{"formula": "Sc2Ge2O7", "sg": "Fd-3m", "case": "interstitial P", "xc": "the study of a defect (r2SCAN, against HSE06's band edges)", "defect's formation energy in mid-gap, under the growth that favours it [eV]": 7.05, "interstitial's formation energy in mid-gap, from its element [eV]": 4.69}
{"formula": "wurtzite-stannite Ag₂HgSnS₄", "case": "Fᵢ", "xc": "the study of a defect (r2SCAN+rVV10, against HSE06's band edges, with one trapped carrier's self-interaction removed)", "defect's formation energy in mid-gap, under the growth that favours it [eV]": 0.85, "interstitial's formation energy in mid-gap, from its element [eV]": -2.24}
{"formula": "AgCuHgSiSe₄", "sg": "I4̄", "case": "Seᵢ", "xc": "the study of a defect (r2SCAN, against HSE06's band edges)", "defect's formation energy in mid-gap, under the growth that favours it [eV]": 1.84, "interstitial's formation energy in mid-gap, from its element [eV]": 1.37}
{"formula": "Mg₃HgTe₄", "sg": "P4̄3m", "case": "Na_{Hg}", "xc": "the study of a defect (r2SCAN+rVV10, against HSE06's band edges, with one trapped carrier's self-interaction removed)", "defect's formation energy in mid-gap, under the growth that favours it [eV]": 0.64}
{"formula": "La3YO6", "sg": "R-3", "case": "interstitial Al", "xc": "the study of a defect (r2SCAN, against HSE06's band edges)", "defect's formation energy in mid-gap, under the growth that favours it [eV]": -0.56, "interstitial's formation energy in mid-gap, from its element [eV]": -0.99}
{"formula": "BiCoC3O3", "sg": "I41/amd", "case": "As on O's site", "xc": "the study of a defect (r2SCAN+rVV10, against HSE06's band edges)", "defect's formation energy in mid-gap, under the growth that favours it [eV]": 3.18}
{"formula": "In₄Sn₃O₁₂", "sg": "P1̄", "case": "Nᵢ", "xc": "the study of a defect (r2SCAN, against HSE06's band edges)", "defect's formation energy in mid-gap, under the growth that favours it [eV]": 3.44, "interstitial's formation energy in mid-gap, from its element [eV]": 2.41}
{"formula": "NdIO₅", "sg": "C2/c", "case": "Br_{O}", "xc": "the study of a defect (r2SCAN, against HSE06's band edges)", "defect's formation energy in mid-gap, under the growth that favours it [eV]": 3.02, "defect's formation energy in mid-gap on its cheapest site, under the growth that favours it [eV]": 3.02}
{"formula": "Re3Se7Br7", "sg": "P31c", "case": "As on Se's site", "xc": "the study of a defect (r2SCAN+rVV10, against HSE06's band edges)", "defect's formation energy in mid-gap, under the growth that favours it [eV]": 1.08}
{"formula": "HgZn₃Se₄", "sg": "Pmn2₁", "case": "Cu_{Zn}", "xc": "the study of a defect (r2SCAN+rVV10, against HSE06's band edges, with one trapped carrier's self-interaction removed)", "defect's formation energy in mid-gap, under the growth that favours it [eV]": 0.25, "defect's formation energy in mid-gap on its cheapest site, under the growth that favours it [eV]": 0.24}
{"formula": "In₂AlN₃", "sg": "Cmc2₁", "case": "vanadium atom occupying an indium lattice site", "xc": "the study of a defect (r2SCAN, against HSE06's band edges, with one trapped carrier's self-interaction removed)", "defect's formation energy in mid-gap, under the growth that favours it [eV]": -0.23}
{"formula": "SiO2", "sg": "Ibam", "case": "Fe on Si's site", "xc": "the study of a defect (r2SCAN, against HSE06's band edges)", "defect's formation energy in mid-gap, under the growth that favours it [eV]": 1.21}
{"formula": "K₂PtSe₂", "sg": "Immm", "case": "As_{Se}", "xc": "the study of a defect (r2SCAN+rVV10, against HSE06's band edges)", "defect's formation energy in mid-gap, under the growth that favours it [eV]": 0.84}
{"formula": "In₂TeSe₄", "sg": "I4/m", "case": "Ti_{Te}", "xc": "the study of a defect (r2SCAN+rVV10, against HSE06's band edges)", "defect's formation energy in mid-gap, under the growth that favours it [eV]": 2.61}
{"formula": "MgBeSi₂P₄", "sg": "I4̄", "case": "B_{Si}", "xc": "the study of a defect (r2SCAN, against HSE06's band edges, with one trapped carrier's self-interaction removed)", "defect's formation energy in mid-gap, under the growth that favours it [eV]": 1.50}
{"formula": "Cu₂HgSiTeS₃", "sg": "Cm", "case": "Mnᵢ", "xc": "the study of a defect (r2SCAN, against HSE06's band edges)", "defect's formation energy in mid-gap, under the growth that favours it [eV]": 1.58, "interstitial's formation energy in mid-gap, from its element [eV]": 0.21}
{"formula": "Cu₂InAlSeS₃", "sg": "P1", "case": "As_{Se}", "xc": "the study of a defect (r2SCAN, against HSE06's band edges)", "defect's formation energy in mid-gap, under the growth that favours it [eV]": 0.78, "defect's formation energy in mid-gap on its cheapest site, under the growth that favours it [eV]": 0.78}
{"formula": "Ca₁₄HgCdO₁₆", "sg": "P4/mmm", "case": "Y_{Ca}", "xc": "the study of a defect (r2SCAN, against HSE06's band edges, with one trapped carrier's self-interaction removed)", "defect's formation energy in mid-gap, under the growth that favours it [eV]": 0.24}
{"formula": "α-strontium metasilicate", "sg": "C2/c", "case": "Brᵢ", "xc": "the study of a defect (r2SCAN, against HSE06's band edges)", "defect's formation energy in mid-gap, under the growth that favours it [eV]": 2.01, "interstitial's formation energy in mid-gap, from its element [eV]": 0.93}
{"formula": "LaAl₃O₆", "sg": "C2/c", "case": "Coᵢ", "xc": "the study of a defect (r2SCAN, against HSE06's band edges)", "defect's formation energy in mid-gap, under the growth that favours it [eV]": 1.82, "interstitial's formation energy in mid-gap, from its element [eV]": 1.82}
{"formula": "alpha-yttrium pyrosilicate", "sg": "P1̄", "case": "Mgᵢ", "xc": "the study of a defect (r2SCAN, against HSE06's band edges)", "defect's formation energy in mid-gap, under the growth that favours it [eV]": 0.14, "interstitial's formation energy in mid-gap, from its element [eV]": -1.40}
{"formula": "ZrSi2O6", "sg": "C2/c", "case": "interstitial As", "xc": "the study of a defect (r2SCAN, against HSE06's band edges)", "defect's formation energy in mid-gap, under the growth that favours it [eV]": 3.75, "interstitial's formation energy in mid-gap, from its element [eV]": 3.75}
{"formula": "Ag₂SnTe₂S", "sg": "Cmc2₁", "case": "Niᵢ", "xc": "the study of a defect (r2SCAN+rVV10, against HSE06's band edges)", "defect's formation energy in mid-gap, under the growth that favours it [eV]": 1.59, "interstitial's formation energy in mid-gap, from its element [eV]": 0.76}
{"formula": "Cu2HgSnSe2S2", "sg": "C2", "case": "interstitial H", "xc": "the study of a defect (r2SCAN, against HSE06's band edges)", "defect's formation energy in mid-gap, under the growth that favours it [eV]": 1.11}